Simulation summary

Within r2SCAN, Co diffusing interstitially in diamond cubic Si (path: the lowest for long-range travel, charge +1) (remark: this method missed its lab check) is found to have a ΔVm (> 0 if the migration barrier rises under compression) of 4.3 Å3, a rate of change of the diffusion barrier with equibiaxial tensile strain in the (001) plane, lowest value over orientations of -47 meV/%, a rate of change of the diffusion barrier with equibiaxial tensile strain in the (001) plane, highest value over orientations of -21 meV/%, a min. dE_m/dε over orientations (uniaxial stress ∥ [110], tensile ε > 0) of -31 meV/% and a max. dE_m/dε over orientations (uniaxial stress ∥ [110], tensile ε > 0) of -10 meV/%.
Within r2SCAN+rVV10, the reaction O-SiH2(NEt2)* + N2O → O-SiH(NEt2)(OH)* + N2 (oxidant's insertion; following O-H* + SiH2(NEt2)2 → O-SiH2(NEt2)* + HNEt2; the grafted Si is bonded to one O of the surface) on α-cristobalite SiO2(101) with 4.9 single silanols per nm² (1.63 nm² cell) (remark: not checked against measurements) is found to have an activation energy from the adsorbed state of 2.02 eV, an apparent activation energy (TS relative to the separated reactants) of 1.76 eV, a barrier for the back reaction of the adsorbed products of 5.96 eV and an overall reaction barrier, maximum energy rise from any state to a subsequent state, including product desorption of 2.02 eV.
An O atom (of a hydroxyl; neighbours Ga at 1.86 Å (which has 4 O), Ga at 1.93 Å (4 O); H at 0.997 Å; 1.0 Å from the defect) at interstitial H (charge +1; as a hydroxyl; nearest metals Ga at 2.4 Å, Ga at 2.5 Å, Zn at 2.9 Å, Zn at 3.1 Å and Ga at 3.2 Å) in low-density a-InGaZnO₄ model with ρ = 5.24 g·cm⁻³ was studied in r2SCAN (remark: not checked against measurements; a learned potential made the glass; without the cell's charged background, about 0.2 eV higher per unit of positive charge; with the core hole its sign may differ), where its initial-state O 1s binding energy relative to the average for oxygen in the defect-free film equals 0.96 eV and its initial-state O 1s core-level binding energy shift relative to the same atom in the defect-free structure equals 1.17 eV.
Within harmonic transition-state theory on RPBE//rev-vdW-DF2, cyclo[C(C(C)(CH₃))CCC(CH₂)CHCH]* + O* → cyclo[C(C(C)(CH₃))CCC(CH)CHCH]* + OH* on Ru(0001) is found to have a log10 of the forward rate constant in s⁻¹ at 200 °C, per site at unit coverages of -1.8, a log10 of the forward rate constant in s⁻¹ at 300 °C, per site at unit coverages of 0.9, a log10 of the forward rate constant in s⁻¹ at 400 °C, per site at unit coverages of 2.7 and a log10 of the reverse rate coefficient in s⁻¹ per surface site at 300 °C, for unit coverages of the reacting species of 9.8.
A surface Hf atom (bonded to 5 O and N, and to O of the adsorbate; 1.2 Å below the adsorbate-free surface's top heavy atom; one of 2 alike) beside reacted acetylacetone (enol) (split into C5H7O2 (on Hf) and H (on N)) on aminated m-HfO₂(001) with 3.8 bridging NH₂/nm² and 3.8 bridging OH/nm² (adsorbate coverage of 0.95 per nm²) was studied in PBEsol ΔSCF on r2SCAN+rVV10 geometries (remark: its lab check passed, but had no case like this; the surface is metastable, as it has a lower form; its calibration, in a metal, may not carry over; other products may be lower; less sure for a transition metal in a compound), where its BE(Hf 4f7/2) relative to E_vac of the surface prior to adsorption (single-line experimental calibration) equals 20.32 eV.
Within harmonic transition-state theory on r2SCAN+rVV10//rev-vdW-DF2, the reaction MoO₂F₂* + Zn* → MoO₂F* + ZnF* on the Mo(110) surface (remark: the same calculation in rev-vdW-DF2 missed its lab check on barriers; the saddle is only one stage's, and another may be higher; a lower path, on which other bonds change too, may exist; the barrier may be too low, as DFT didn't follow the whole path; DFT didn't follow the whole path) is found to have a log10 of the forward rate constant in s⁻¹ at 200 °C, per site at unit coverages of 4.6, a log10 of the forward rate constant in s⁻¹ at 300 °C, per site at unit coverages of 6.2, a log10 of the forward rate constant in s⁻¹ at 400 °C, per site at unit coverages of 7.4 and a log10 of the reverse rate coefficient in s⁻¹ per surface site at 300 °C, for unit coverages of the reacting species of 5.4.
The band of the skeletal bend at C bonded to three C and Hf (mixed with the C-C stretch of CH3 bonded to C; skeletal bend at CH bonded to two C and Hf; the higher in wavenumber of 2 such; 4 modes per cell) at the reacting site after the step N-H* + Hf(MeCp)2Me(OMe) → N-Hf(MeCp)2(OMe)* + CH4 on β-Si₃N₄(0001) with NH₂ and NH coverages of 6.0 and 6.0 nm⁻² (1.5 nm² per periodic cell) was studied in r2SCAN+rVV10 (remark: such values missed their lab check in r2SCAN+rVV10; the product may have lower forms; less sure, as it couples to atoms that were held), where its intensity-weighted ⟨ν̃_harm⟩ equals 635 cm-1 and its harmonic wavenumber ν̃ of the deuterated analogue (D instead of H) equals 558 cm-1.